| compound | space group | system | theory | remark | result | lab value |
|---|---|---|---|---|---|---|
| rhombohedral WSTe | R3m, no. 160 | +1% biaxial strain in the (0001) plane | PBE+D3(BJ) | - | minimum optical phonon frequency ω_min at the Γ point (imaginary modes negative) 152.7 1/cm; orientationally averaged electronic relative permittivity ε_r,∞ 15.07; n_avg (long-wavelength limit, mean over directions) 3.882 | - |
| SrNbO3 | I4/mcm | at 2.5 GPa | r2SCAN meta-GGA | - | computed bandgap 0.00 eV | - |
| monoclinic Ba₃SrO₂I₄ | Cm, no. 8 | -3.6% uniaxial strain along [010] | DFT (PBE) | - | strain energy 6.102 meV/atom; uniaxial stress σ (positive in tension) -1.378 GPa | - |
| hexagonal ScNi₅ | P6/mmm, no. 191 | - | r2SCAN meta-GGA | - | net spin moment 0.32 Bohr magnetons per atom | - |
| tetragonal BaFI | P4/nmm, no. 129 | on the lattice of BaFBr | DFT (PBEsol) | - | static dielectric constant ε_0 8.0 | - |
| rhombohedral InGaPSb | R3m, no. 160 | +1.5% uniaxial strain along [0001] | DFT (PBEsol) | - | mean lateral strain ε_lat -0.431 % | - |
| marcasite FeS₂ | Pnnm, no. 58 | +1% biaxial strain in the (001) plane | DFT-LDA | - | strain energy 2.976 meV/atom; average in-plane normal stress (+ tensile, − compressive) 3.837 GPa | - |
| chalcopyrite CuGaTe₂ | I4̄2d, no. 122 | - | PET-OMAD-S (machine-learned potential) | - | bulk modulus K 53 GPa | bulk modulus 44 GPa (chalcopyrite) |
| Ru5Rh | C2/m | +2.4% biaxial strain in the (001) plane, other dimensions held | PET-OMat-S (machine-learned potential) | - | strain energy 32.83 meV/atom; average in-plane normal stress (+ tensile, − compressive) 14.85 GPa | - |
| trigonal HfNb₅CN₅ | P3m1, no. 156 | at 12 GPa | DFT-LDA | - | density of states N(E) averaged over approximately E_F ± 0.4 eV 0.397 states/eV per atom | - |
| Lu2TaNbO8 | Immm | - | DFT (PBEsol) | doubtful | average electron effective mass 0.94 m0 | - |
| tetragonal ordered Sc₀.₅In₀.₅N | P4/mmm, no. 123 | -1% uniaxial strain along [110] | PET-MAD-S 1.6 (machine-learned potential) | - | minimum optical phonon frequency ω_min at the Γ point (imaginary modes negative) 166.0 1/cm | - |
| rhombohedral CuSbTeSe | R3m, no. 160 | - | DFT (PBEsol) | - | volume 24.8 Å³ per atom | - |
| InY2AlN4 | P-4m2 | +1% uniaxial strain along [100] | GW (G₀W₀@PBE) | - | computed smallest direct gap 1.470 eV | - |
| orthorhombic VNbO₄ | Imm2, no. 44 | - | revPBE | doubtful | density of states N(E) averaged over approximately E_F ± 0.2 eV 0.157 states/eV per atom; near-E_F spin polarization 93.13 % | - |
| monoclinic ordered Hg₀.₅Zn₀.₅S | Cm, no. 8 | - | SevenNet-l3i5 (machine-learned potential) | without LO-TO splitting | ω_max(Γ) 291 1/cm | - |
| rhombohedral TiTa | R3̄m, no. 166 | - | PET-MAD-S 1.6 (machine-learned potential) | - | heat of formation 0.11 eV per atom | - |
| VNbS4 | - | sheet, +1% biaxial strain in its plane | DFT (PBEsol) | - | computed bandgap 0.00 eV | - |
| trigonal BeCu₃O₄ | P3m1, no. 156 | - | DFT (PBEsol) | - | net spin moment 0.02 Bohr magnetons per atom | - |
| trigonal Sc₂InN₃ | P3̄m1, no. 164 | +2% biaxial strain in the (10-10) plane, other dimensions held | r2SCAN+D3(BJ) | - | reciprocal of the direction-averaged inverse hole effective mass 0.444 m0 | - |
| YNiGa3 | Cmmm | - | PET-OMat-S (machine-learned potential) | - | heat of formation -0.51 eV per atom | - |
| BN | - | 2D slab | PET-MAD-S 1.6 (machine-learned potential) | without LO-TO splitting | ω_max(Γ) 1231 1/cm | - |
| hcp Pd | P6₃/mmc, no. 194 | started as hcp | PET-OMAD-S (machine-learned potential) | - | Voigt–Reuss–Hill shear modulus 34.23 GPa; VRH-averaged elastic modulus E 97.03 GPa; ΔE vs. FCC 27.82 meV/atom | Pd (Fm-3m): Young's modulus 124 GPa (in tension); Pd (fcc, Fm-3m): shear modulus 43.6 GPa (298 K, annealed) |
| monoclinic ordered In₀.₇₅Al₀.₂₅N | Pc, no. 7 | - | r2SCAN meta-GGA | - | average electron effective mass 0.11 m0 | - |